According to GGA-PBEsol, niobium mononitride (NbN) [Fm-3m] (relaxed [111] tensile loading at a fixed hydrostatic pressure of 4 GPa, with the pressurized crystal as the stress and strain reference) (remark: in r2SCAN the structure is unstable, or nearly so, even before it's strained) has a true tensile stress σ at ε = 27.5% of 66.8 GPa, a true tensile stress σ at ε = 30% of 73.8 GPa, a true tensile stress σ at ε = 32.5% of 80.6 GPa, a true tensile stress σ at ε = 35% of 87.0 GPa, a true tensile stress σ at ε = 37.5% of 92.8 GPa and a true tensile stress σ at ε = 40% of 97.7 GPa.

At the r2SCAN meta-GGA level, gallium antimonide (GaSb) [F-43m] (tensile axis ∥ [110], all other σij = 0) shows a true tensile stress σ at ε = 1% of 0.86 GPa, a true tensile stress σ at ε = 2.5% of 2.06 GPa, a true tensile stress σ at ε = 5% of 3.86 GPa, a true tensile stress σ at ε = 7.5% of 5.35 GPa, a true tensile stress σ at ε = 10% of 6.62 GPa and a true tensile stress σ at ε = 12.5% of 7.63 GPa.

At the GGA-PBEsol level, CoAl [Pm-3m] (under a constant hydrostatic pressure of 4 GPa, in tension along [100], other stresses relaxed, stress and strain counted from the hydrostatic state) (remark: past the first instability in r2SCAN) shows a true tensile stress σ at ε = 42.5% of 40.8 GPa, a true tensile stress σ at ε = 45% of 43.1 GPa, a true tensile stress σ at ε = 47.5% of 45.0 GPa, a true tensile stress σ at ε = 50% of 46.7 GPa, a true tensile stress σ at ε = 52.5% of 48.0 GPa and a true tensile stress σ at ε = 55% of 49.1 GPa.

According to GGA-PBEsol, tantalum trialuminide (TaAl3) [I4/mmm] (D0₂₂ lattice strained normal to the (001) plane, in-plane lattice parameters held fixed) has a true tensile stress σ at ε = 1.2% of 3.37 GPa, a true tensile stress σ at ε = 3% of 8.01 GPa, a true tensile stress σ at ε = 6% of 14.7 GPa, a true tensile stress σ at ε = 9% of 20.1 GPa, a true tensile stress σ at ε = 12% of 24.2 GPa and a true tensile stress σ at ε = 15% of 27.3 GPa.

According to GGA-PBEsol, iridium monosilicide (IrSi) [Pnma] (isostructural with MnP, axes chosen so that b < a < c, pulled parallel to [100], only the axial stress nonzero) (remark: past the peak, where the crystal may have given way) has a true tensile stress σ at ε = 5% of 11.6 GPa.

At the RPBE level, indium(III) arsenide (InAs) [F-43m] (uniaxial strain εzz, z ⊥ (110), εxx = εyy = εxy = 0) shows a true tensile stress σ at ε = 1.2% of 0.96 GPa, a true tensile stress σ at ε = 3% of 2.23 GPa, a true tensile stress σ at ε = 6% of 4.10 GPa, a true tensile stress σ at ε = 9% of 5.58 GPa, a true tensile stress σ at ε = 12% of 6.72 GPa and a true tensile stress σ at ε = 15% of 7.52 GPa.

At the r2SCAN meta-GGA level, tungsten carbide (WC) [P-6m2] (WC-type, [0001] tension under a constant hydrostatic pressure of 4 GPa, other stress components relaxed, stress and strain relative to the hydrostatic state) shows a true tensile stress σ at ε = 1% of 9.44 GPa, a true tensile stress σ at ε = 2.5% of 22.7 GPa, a true tensile stress σ at ε = 5% of 42.4 GPa, a true tensile stress σ at ε = 7.5% of 59.3 GPa, a true tensile stress σ at ε = 10% of 73.8 GPa and a true tensile stress σ at ε = 12.5% of 86.0 GPa.

According to GGA-PBEsol, RuSi [Pm-3m] (in uniaxial strain normal to (111), lateral lattice held) (remark: past the first instability in r2SCAN) has a true tensile stress σ at ε = 27% of 34.9 GPa, a true tensile stress σ at ε = 30% of 35.2 GPa, a true tensile stress σ at ε = 33% of 35.4 GPa, a true tensile stress σ at ε = 36% of 35.6 GPa, a true tensile stress σ at ε = 39% of 35.7 GPa and a true tensile stress σ at ε = 42% of 35.8 GPa.

According to GGA-PBEsol, titanium disilicide (TiSi2) [Cmcm] (C49 structure, axes a < c < b, uniaxial tension along [100], other stresses relaxed) has a true tensile stress σ at ε = 1% of 2.32 GPa, a true tensile stress σ at ε = 2.5% of 5.59 GPa, a true tensile stress σ at ε = 5% of 10.4 GPa, a true tensile stress σ at ε = 7.5% of 14.5 GPa, a true tensile stress σ at ε = 10% of 17.9 GPa and a true tensile stress σ at ε = 12.5% of 20.5 GPa.

According to GGA-PBEsol, an ordered alloy formed by replacing 1 out of every 16 Mo atoms with Hf in molybdenum (Mo) [Im-3m] (neutral Mo15Hf supercell, space group Pm-3m, uniaxial tension along [100], transverse stresses relaxed) has a true tensile stress σ at ε = 12.5% of 28.1 GPa and a true tensile stress σ at ε = 15% of 27.5 GPa.

According to r2SCAN meta-GGA, PdSi [Pnma] (MnP-type structure, axes b < a < c, in tension along [001], other stresses relaxed) has a true tensile stress σ at ε = 1% of 1.34 GPa, a true tensile stress σ at ε = 2.5% of 3.22 GPa, a true tensile stress σ at ε = 5% of 5.53 GPa, a true tensile stress σ at ε = 7.5% of 8.22 GPa, a true tensile stress σ at ε = 10% of 10.2 GPa and a true tensile stress σ at ε = 12.5% of 11.5 GPa.

According to GGA-PBEsol, BaTiO3 [P4mm] (tetragonal perovskite structure, in tension along [111], other stresses relaxed) (remark: in r2SCAN the structure is unstable, or nearly so, even before it's strained) has a true tensile stress σ at ε = 10.3% of 13.6 GPa, a true tensile stress σ at ε = 10.6% of 13.4 GPa, a true tensile stress σ at ε = 10.9% of 13.3 GPa, a true tensile stress σ at ε = 11.2% of 13.5 GPa, a true tensile stress σ at ε = 12.5% of 13.6 GPa and a true tensile stress σ at ε = 12.8% of 13.6 GPa.

At the RPBE level, zirconium mononitride (ZrN) [Fm-3m] (relaxed [111] tensile loading at a fixed hydrostatic pressure of 8 GPa, with the pressurized crystal as the stress and strain reference) shows a true tensile stress σ at ε = 15% of 46.4 GPa, a true tensile stress σ at ε = 17.5% of 53.5 GPa and a true tensile stress σ at ε = 20% of 60.2 GPa.

According to RPBE, trinickel silicide (Ni3Si) [Pm-3m] (L12-ordered, fully relaxed [111] tensile test) has a true tensile stress σ at ε = 1% of 2.95 GPa, a true tensile stress σ at ε = 2.5% of 7.04 GPa, a true tensile stress σ at ε = 5% of 13.0 GPa and a true tensile stress σ at ε = 7.5% of 17.8 GPa.

According to r2SCAN meta-GGA, aluminum arsenide (AlAs) [F-43m] (tensile axis [111], superimposed isotropic tension held at 2 GPa, remaining stresses relaxed, with the hydrostatically expanded crystal as the stress and strain reference) has a true tensile stress σ at ε = 15% of 12.8 GPa and a true tensile stress σ at ε = 17.5% of 12.5 GPa.

According to RPBE, Ni2Al3 [P-3m1] (D513 structure, in tension along [10-10], other stresses relaxed) has a true tensile stress σ at ε = 1% of 1.93 GPa, a true tensile stress σ at ε = 2.5% of 4.55 GPa, a true tensile stress σ at ε = 5% of 8.32 GPa, a true tensile stress σ at ε = 7.5% of 11.3 GPa, a true tensile stress σ at ε = 10% of 13.5 GPa and a true tensile stress σ at ε = 12.5% of 15.1 GPa.